{"compound": "Ge2 Si2 Ti5 W1", "space_group": "Cmmm, orthorhombic", "method": "r²SCAN", "cell parameter a [Å]": 3.564, "unit-cell parameter b [Å]": 4.350, "c-axis length [Å]": 19.72, "crystallographic density Dx [g/cm³]": 6.786, "average nearest-neighbour interatomic distance [Å]": 2.627, "minimum atomic pair distance r_min [Å]": 2.582}
{"compound": "scandium bismuth oxide (Sc2BiO2)", "space_group": "I4/mmm, tetragonal", "system": "As at the Bi position, on 1 of 5 sublattice sites", "method": "r²SCAN", "cell parameter a [Å]": 3.665, "c-axis length [Å]": 12.68, "average nearest-neighbor distance at the 20-coordinate dopant site [Å]": 3.648, "change in average atomic volume [%]": -0.514}
{"compound": "KLiCrO4", "space_group": "I-4", "system": "W substituting for Cr, 1 in 4", "method": "r²SCAN", "cell parameter a [Å]": 5.563, "c-axis length [Å]": 8.051, "average nearest-neighbor distance at the 4-coordinate dopant site [Å]": 1.778, "change in average atomic volume [%]": 2.368}
{"compound": "CoPt3", "space_group": "Pm-3m", "system": "Na substituting for Co, 1 in 8", "method": "PBEsol", "cell parameter a [Å]": 3.842, "average nearest-neighbor distance at the 12-coordinate dopant site [Å]": 2.757, "change in average atomic volume [%]": 0.958}
{"compound": "AlB2-type zirconium diboride", "system": "Cu at the Zr position, 25% Cu substitution", "method": "r²SCAN", "cell parameter a [Å]": 3.119, "c-axis length [Å]": 3.568, "average nearest-neighbor distance at the 12-coordinate dopant site [Å]": 2.540, "change in average atomic volume [%]": -2.675}
{"compound": "Hf-Pt-Pd compound Hf2Pt3Pd", "system": "film, in (110) orientation,, around 7 Å in thickness", "method": "PBEsol", "cell parameter a [Å]": 4.829, "unit-cell parameter b [Å]": 8.628, "average nearest-neighbour interatomic distance [Å]": 2.702, "vertical distance between the top and bottom atoms [Å]": 4.691}
{"compound": "YMn6Ga2Sn4", "space_group": "P6/mmm", "system": "Pb substituting for Sn (8-fold site), 1 in 12", "method": "PBEsol", "cell parameter a [Å]": 5.284, "c-axis length [Å]": 8.665, "average nearest-neighbor distance at the 8-coordinate dopant site [Å]": 2.832, "change in average atomic volume [%]": 0.530}
{"compound": "magnesium scandium titanium sulfide (Mg2ScTi3S8)", "space_group": "R-3m, rhombohedral", "system": "Se at the S position (next to 1 Mg and 3 Ti), on 1 of 16 sublattice sites", "method": "r²SCAN", "cell parameter a [Å]": 7.260, "c-axis length [Å]": 18.51, "average nearest-neighbor distance at the 4-coordinate dopant site [Å]": 2.599, "change in average atomic volume [%]": 1.061}
{"compound": "calcium magnesium oxide (CaMg3O4)", "space_group": "Pmmm, orthorhombic", "method": "HSE06", "cell parameter a [Å]": 3.066, "unit-cell parameter b [Å]": 4.422, "c-axis length [Å]": 6.193}
{"compound": "Al2SSe2", "space_group": "I41md", "system": "Te substituting for S, 1 in 6", "method": "HSE06", "cell parameter a [Å]": 7.035, "c-axis length [Å]": 11.20, "average nearest-neighbor distance at the 2-coordinate dopant site [Å]": 2.541, "change in average atomic volume [%]": 0.834}
{"compound": "Ta-Rh compound Ta3Rh", "space_group": "Pm-3n, cubic", "method": "r²SCAN", "cell parameter a [Å]": 5.143, "crystallographic density Dx [g/cm³]": 15.76, "average nearest-neighbour interatomic distance [Å]": 2.648, "mean Rh–neighbor distance (12 nearest neighbors) [Å]": 2.875}
{"compound": "InAlN2", "space_group": "Pmn21", "method": "r²SCAN", "cell parameter a [Å]": 3.290, "unit-cell parameter b [Å]": 11.57, "c-axis length [Å]": 5.369}
{"compound": "MgIn2Ga2", "space_group": "P4/mbm", "system": "Tl substituting for In, 1 in 12", "method": "r²SCAN", "cell parameter a [Å]": 7.242, "c-axis length [Å]": 4.239, "average nearest-neighbor distance at the 6-coordinate dopant site [Å]": 3.142, "change in average atomic volume [%]": 0.737}
{"compound": "La-Rh-Ni compound La2Rh3Ni", "space_group": "R-3m, rhombohedral", "system": "Co at the Rh position, on 1 of 12 sublattice sites", "method": "r²SCAN", "cell parameter a [Å]": 5.454, "c-axis length [Å]": 12.51, "average nearest-neighbor distance at the 12-coordinate dopant site [Å]": 2.861, "change in average atomic volume [%]": -0.981}
{"compound": "ScZrRh2", "space_group": "Fm-3m", "system": "Nb substituting for Zr, 1 in 8", "method": "r²SCAN", "cell parameter a [Å]": 6.486, "average nearest-neighbor distance at the 8-coordinate dopant site [Å]": 2.755, "change in average atomic volume [%]": -0.552}
{"compound": "Ru3NiAl4", "space_group": "Pmmm", "method": "r²SCAN", "cell parameter a [Å]": 3.009, "unit-cell parameter b [Å]": 4.139, "c-axis length [Å]": 8.298}
{"compound": "Ga-Sn-Bi compound Ga2Sn2Bi", "space_group": "P4/mbm, tetragonal", "method": "r²SCAN", "cell parameter a [Å]": 8.638, "c-axis length [Å]": 3.358, "crystallographic density Dx [g/cm³]": 7.765, "average nearest-neighbour interatomic distance [Å]": 3.064, "minimum atomic pair distance r_min [Å]": 3.022}
{"compound": "Y-Cu-Sn compound Y4CuSn8", "space_group": "Pmm2, orthorhombic", "system": "Sc at the Y position (site 3 of 4), on 1 of 8 sublattice sites", "method": "r²SCAN", "cell parameter a [Å]": 4.315, "unit-cell parameter b [Å]": 4.375, "c-axis length [Å]": 17.21, "average nearest-neighbor distance at the 10-coordinate dopant site [Å]": 3.212, "change in average atomic volume [%]": -1.236}
{"compound": "D022 vanadium trialuminide", "experimental value": "a = 3.78, c = 8.322 Å (tetragonal)", "method": "PBEsol", "cell parameter a [Å]": 3.739, "c-axis length [Å]": 8.249, "crystallographic density Dx [g/cm³]": 3.797, "average nearest-neighbour interatomic distance [Å]": 2.644, "minimum atomic pair distance r_min [Å]": 2.644}
{"compound": "Ba-Mn-Al compound BaMn2Al9", "space_group": "P6/mmm, hexagonal", "method": "PBEsol", "cell parameter a [Å]": 8.083, "c-axis length [Å]": 3.871}
{"compound": "Pt-Cu compound Pt7Cu5", "space_group": "P4mm, tetragonal", "system": "Ag at the Cu position (site 3 of 5), 10% Ag substitution", "method": "r²SCAN", "cell parameter a [Å]": 2.762, "c-axis length [Å]": 22.00, "average nearest-neighbor distance at the 12-coordinate dopant site [Å]": 2.768, "change in average atomic volume [%]": 1.757}
{"compound": "Ge1 Sb2 Se4", "space_group": "R3m, rhombohedral", "method": "rev-vdW-DF2", "cell parameter a [Å]": 4.022, "c-axis length [Å]": 38.94}
{"compound": "Ba-Sr-Au compound BaSr2Au6", "system": "film, in (10-10) orientation,, approximately 7 Å in thickness, {11-20}-oriented with respect to the parent hexagonal axes", "method": "PBEsol", "cell parameter a [Å]": 3.896, "unit-cell parameter b [Å]": 8.221, "average nearest-neighbour interatomic distance [Å]": 2.900, "vertical distance between the top and bottom atoms [Å]": 4.744}
{"compound": "Mo-Cr compound MoCr4", "space_group": "I4/m, tetragonal", "method": "r²SCAN", "cell parameter a [Å]": 6.495, "c-axis length [Å]": 2.908, "crystallographic density Dx [g/cm³]": 8.229, "average nearest-neighbour interatomic distance [Å]": 2.487, "minimum atomic pair distance r_min [Å]": 2.472}